Simulation summary

mercury(II) orthoborate (R3̄c, rhombohedral), calculated at 300 K
functional: r²SCAN+rVV10
50% thermal conductivity accumulation frequency at 100 nm grain size: 38 cm^-1
90% thermal conductivity accumulation frequency at 100 nm grain size: 226 cm^-1

Sr₄Cu₂O₇ (P2₁/c, monoclinic), calculated at 300 K
functional: DFT (r2SCAN)
50% thermal conductivity accumulation frequency at 100 nm grain size: 69 cm^-1
90% thermal conductivity accumulation frequency at 100 nm grain size: 181 cm^-1

BaY₂PtO₅ (P4/mbm, tetragonal), calculated at 300 K
functional: DFT (r2SCAN)
50% thermal conductivity accumulation frequency at 100 nm grain size: 92 cm^-1
90% thermal conductivity accumulation frequency at 100 nm grain size: 370 cm^-1

AgScTe2O8 (Cmmm), at 600 K
functional: DFT (r2SCAN)
50% thermal conductivity accumulation frequency at 100 nm grain size: 84 cm^-1
90% thermal conductivity accumulation frequency at 100 nm grain size: 263 cm^-1

SrCuSb (P6₃/mmc, hexagonal), calculated at 600 K
functional: r²SCAN+rVV10
50% thermal conductivity accumulation frequency at 100 nm grain size: 64 cm^-1
90% thermal conductivity accumulation frequency at 100 nm grain size: 120 cm^-1

PdSb₂O₆ (P4₂/mnm, tetragonal), calculated at 600 K
functional: DFT (r2SCAN)
50% thermal conductivity accumulation frequency at 100 nm grain size: 105 cm^-1
90% thermal conductivity accumulation frequency at 100 nm grain size: 208 cm^-1

KBe₂B₃O₇ (C2/c, monoclinic), calculated at 300 K
functional: DFT (r2SCAN)
50% thermal conductivity accumulation frequency at 100 nm grain size: 106 cm^-1
90% thermal conductivity accumulation frequency at 100 nm grain size: 511 cm^-1

HfNCl (R-3m), at 300 K
functional: r²SCAN+rVV10
50% thermal conductivity accumulation frequency at 100 nm grain size: 102 cm^-1
90% thermal conductivity accumulation frequency at 100 nm grain size: 195 cm^-1

SrGaAsO (P63mc), at 600 K
functional: DFT (r2SCAN)
50% thermal conductivity accumulation frequency at 100 nm grain size: 81 cm^-1
90% thermal conductivity accumulation frequency at 100 nm grain size: 153 cm^-1

CaLaAlO₄ (I4mm, tetragonal), calculated at 600 K
functional: DFT (r2SCAN)
50% thermal conductivity accumulation frequency at 100 nm grain size: 138 cm^-1
90% thermal conductivity accumulation frequency at 100 nm grain size: 509 cm^-1

BaMg2S3 (Immm), at 300 K
functional: DFT (r2SCAN)
50% thermal conductivity accumulation frequency at 100 nm grain size: 131 cm^-1
90% thermal conductivity accumulation frequency at 100 nm grain size: 272 cm^-1

CuAl₃P₂Se₂ (P4̄m2, tetragonal), calculated at 600 K
functional: DFT (r2SCAN)
50% thermal conductivity accumulation frequency at 100 nm grain size: 98 cm^-1
90% thermal conductivity accumulation frequency at 100 nm grain size: 307 cm^-1

CaIn₂P₂ (R3̄m, rhombohedral), calculated at 600 K
functional: r²SCAN+rVV10
50% thermal conductivity accumulation frequency at 100 nm grain size: 61 cm^-1
90% thermal conductivity accumulation frequency at 100 nm grain size: 170 cm^-1

Li₂In₂SiS₆ (Cc, monoclinic), calculated at 600 K
functional: DFT (r2SCAN)
50% thermal conductivity accumulation frequency at 100 nm grain size: 34 cm^-1
90% thermal conductivity accumulation frequency at 100 nm grain size: 86 cm^-1

6H-perovskite Ba₃MgRu₂O₉, calculated at 300 K
functional: DFT (r2SCAN)
50% thermal conductivity accumulation frequency at 100 nm grain size: 65 cm^-1
90% thermal conductivity accumulation frequency at 100 nm grain size: 245 cm^-1

KAuSe2 (P4/mbm), at 600 K
functional: r²SCAN+rVV10
50% thermal conductivity accumulation frequency at 100 nm grain size: 52 cm^-1
90% thermal conductivity accumulation frequency at 100 nm grain size: 86 cm^-1

cubic perovskite BaRuO3 (Pm-3m), at 600 K
functional: DFT (r2SCAN)
50% thermal conductivity accumulation frequency at 100 nm grain size: 114 cm^-1
90% thermal conductivity accumulation frequency at 100 nm grain size: 317 cm^-1

CdSnSb2 (I-42d), at 600 K
functional: r²SCAN+rVV10
50% thermal conductivity accumulation frequency at 100 nm grain size: 32 cm^-1
90% thermal conductivity accumulation frequency at 100 nm grain size: 93 cm^-1

cadmium orthoborate (Pnnm, orthorhombic), calculated at 300 K
functional: DFT (r2SCAN)
50% thermal conductivity accumulation frequency at 100 nm grain size: 61 cm^-1
90% thermal conductivity accumulation frequency at 100 nm grain size: 194 cm^-1

Ruddlesden-Popper K₃Ni₂F₇, calculated at 300 K
functional: r²SCAN+U
50% thermal conductivity accumulation frequency at 100 nm grain size: 84 cm^-1
90% thermal conductivity accumulation frequency at 100 nm grain size: 267 cm^-1

Ba₂AlRuO₆ (Fm3̄m, cubic), calculated at 300 K
functional: DFT (r2SCAN)
50% thermal conductivity accumulation frequency at 100 nm grain size: 98 cm^-1
90% thermal conductivity accumulation frequency at 100 nm grain size: 323 cm^-1

SrRh₂(P₂O₇)₂ (P1̄, triclinic), calculated at 300 K
functional: DFT (r2SCAN)
50% thermal conductivity accumulation frequency at 100 nm grain size: 81 cm^-1
90% thermal conductivity accumulation frequency at 100 nm grain size: 274 cm^-1

barium metatantalate (Pbam, orthorhombic), calculated at 300 K
functional: DFT (r2SCAN)
50% thermal conductivity accumulation frequency at 100 nm grain size: 108 cm^-1
90% thermal conductivity accumulation frequency at 100 nm grain size: 362 cm^-1

Ba₂Ge (Pnma, orthorhombic), calculated at 600 K
functional: DFT (r2SCAN)
50% thermal conductivity accumulation frequency at 100 nm grain size: 29 cm^-1
90% thermal conductivity accumulation frequency at 100 nm grain size: 87 cm^-1

monoclinic aluminum niobate, calculated at 600 K
functional: DFT (r2SCAN)
50% thermal conductivity accumulation frequency at 100 nm grain size: 105 cm^-1
90% thermal conductivity accumulation frequency at 100 nm grain size: 368 cm^-1

BeZnSn₂As₄ (I4̄2m, tetragonal), calculated at 600 K
functional: DFT (r2SCAN)
50% thermal conductivity accumulation frequency at 100 nm grain size: 62 cm^-1
90% thermal conductivity accumulation frequency at 100 nm grain size: 123 cm^-1

MgZnSnSe4 (I-4), at 300 K
functional: r²SCAN+rVV10
50% thermal conductivity accumulation frequency at 100 nm grain size: 43 cm^-1
90% thermal conductivity accumulation frequency at 100 nm grain size: 85 cm^-1

Ca₃GeO (Pnma, orthorhombic), calculated at 600 K
functional: DFT (r2SCAN)
50% thermal conductivity accumulation frequency at 100 nm grain size: 107 cm^-1
90% thermal conductivity accumulation frequency at 100 nm grain size: 305 cm^-1

CoMnSeO₆ (C2/c, monoclinic), calculated at 300 K
functional: r²SCAN+U
50% thermal conductivity accumulation frequency at 100 nm grain size: 131 cm^-1
90% thermal conductivity accumulation frequency at 100 nm grain size: 271 cm^-1

DyCrTeO6 (P-31c), at 600 K
functional: r²SCAN+U
50% thermal conductivity accumulation frequency at 100 nm grain size: 85 cm^-1
90% thermal conductivity accumulation frequency at 100 nm grain size: 327 cm^-1

BiZnO2F (P4mm), at 300 K
functional: r²SCAN+rVV10
50% thermal conductivity accumulation frequency at 100 nm grain size: 64 cm^-1
90% thermal conductivity accumulation frequency at 100 nm grain size: 406 cm^-1

Sr2P2S6 (P21/c), at 600 K
functional: DFT (r2SCAN)
50% thermal conductivity accumulation frequency at 100 nm grain size: 38 cm^-1
90% thermal conductivity accumulation frequency at 100 nm grain size: 86 cm^-1